According to r²SCAN+rVV10, the reaction SiH2* → SiH* + H* (further dissociation; following SiH4 → SiH3* + H* and then SiH3* → SiH2* + H*; the grafted Si is bonded to three Ru of the surface) on clean Ru(0001) (1.01 nm² supercell) (remark: a ligand had already left the adsorbed group, unlike in the equation; the saddle may be that of another motion; the starting fragment isn't quite the equation's) has a TS bond length of the Si–H bond that is cleaved of 1.82 Å and a lower bound on the TS imaginary frequency of 426 1/cm.
According to r²SCAN+rVV10, the reaction C3H9Si* + H2 → C3H10Si + H* at a full inhibitor layer of hexamethyldisilazane (bound by SiMe3(NHSiMe3) + H* → SiC3H9* + SiC3H11N; 0.7 per nm²) on methylated amorphous SiO2 (a model of SiOCH), with 2.8 Si-CH3 and 1.4 OH per nm² (1.45 nm² cell) (remark: one patch of a glass that a learned potential made; the slab may have a lower form) has a Si–H separation at the saddle point for the bond that forms of 1.74 Å, a H–O separation at the saddle point for the bond that forms of 1.30 Å, a H-H distance at the transition state, for a bond that the reaction breaks of 0.92 Å, a d$_{TS}$(Si–O) of the bond cleaved in the reaction of 2.08 Å, a lower limit of the transition-state imaginary frequency of 936 1/cm and a ZPE contribution to the energy of the transition state measured from the separated reactants of 0.10 eV.
At the r²SCAN+rVV10 level, the reaction SiH3* → SiH2* + H* (further dissociation; following SiH4 → SiH3* + H*; the grafted Si is bonded to three Rh of the surface) on clean Rh(111) (0.99 nm² supercell) (remark: a ligand had already left the adsorbed group, unlike in the equation; r2SCAN+rVV10's magnetism here may be an artefact; the starting fragment isn't quite the equation's) shows a TS bond length of the Si–H bond that is cleaved of 2.24 Å and a lower bound on the TS imaginary frequency of 253 1/cm.
At the r²SCAN+rVV10 level, the etch step (*Si)SiH2Cl → *SiH + SiHCl(g) (SiHCl leaving) on H-terminated Si(111) with one H per top-layer Si atom (1.15 nm² supercell) (remark: the saddle covers only part of the step) shows an interatomic Si-H distance in the activated complex (bond made by the reaction) of 1.72 Å, a Si-H separation at the saddle point (bond broken in the reaction) of 1.68 Å, a Si-Si distance at the transition state, a bond that the reaction breaks of 2.39 Å and a lower bound on the magnitude of the transition-state imaginary frequency of 182 1/cm.
At the r²SCAN+rVV10 level, the reaction SiH(NMe2)3 → Si(NMe2)3* + H* (SiH(NMe2)3 = tris(dimethylamino)silane) on clean Cu(111) (surface cell area 0.88 nm²) shows a d$_{TS}$(Si–H) of the bond cleaved in the reaction of 1.71 Å, a lower limit of the transition-state imaginary frequency of 85 1/cm and a ZPE contribution to the energy of the transition state measured from the separated reactants of -0.06 eV.
According to r²SCAN+rVV10, the reaction SiH3(g) + H* → SiH4(g) (abstraction by a radical) at a surface Si atom on 4H-SiC(11-20) covered with H (1.07 nm² supercell) has a R(Si-H) in the transition-state geometry, new bond of 1.76 Å, a TS bond length of the Si–H bond that is cleaved of 1.76 Å and a lower bound on the TS imaginary frequency of 743 1/cm.
At the r²SCAN+rVV10 level, the reaction Si2H5* → SiH* + SiH4(g) (elimination from an adsorbed fragment; the group's SiH3 leaves with one of its own H atoms) at the two atoms of one dimer (Ge-Si2H5 and Ge-H) on otherwise H-covered Ge(001)-2×1 (2.56 nm² cell) shows a R(Si-H) in the transition-state geometry, new bond of 1.51 Å, a TS bond length of the Si–Si bond that is cleaved of 3.12 Å, a TS bond length of the Si–H bond that is cleaved of 2.15 Å and a lower bound on the TS imaginary frequency of 76 1/cm.
According to r²SCAN+rVV10, the reaction C3H9Si* + H2 → C3H10Si + H* at a full inhibitor layer of (dimethylamino)trimethylsilane (bound by SiMe3(NMe2) + H* → SiC3H9* + C2H7N; 2.5 per nm²) on a-HfO$_2$ slab with 6.7 surface OH per nm² (surface cell area 1.19 nm²) (remark: one patch of a glass that a learned potential made) has a Si–H separation at the saddle point for the bond that forms of 1.78 Å, a H–O separation at the saddle point for the bond that forms of 1.06 Å, a H-H distance at the transition state, for a bond that the reaction breaks of 1.25 Å, a d$_{TS}$(Si–O) of the bond cleaved in the reaction of 1.84 Å and a lower limit of the transition-state imaginary frequency of 546 1/cm.
At the r²SCAN+rVV10 level, the etch step (*N)2(*NH)SiF + H2(g) → (*N)2SiHF···*NH2 (H2 adding across the Si-N back bond (to *NH)) on β-Si$_3$N$_4$ (0001) slab with 6.0 surface NH$_2$ and 6.0 surface NH per square nanometer (1.50 nm² supercell) shows an interatomic Si-H distance in the activated complex (bond made by the reaction) of 1.87 Å, an interatomic N-H distance in the activated complex (bond made by the reaction) of 1.19 Å, a H-H distance at the transition state, a bond that the reaction breaks of 1.11 Å and a lower bound on the magnitude of the transition-state imaginary frequency of 1197 1/cm.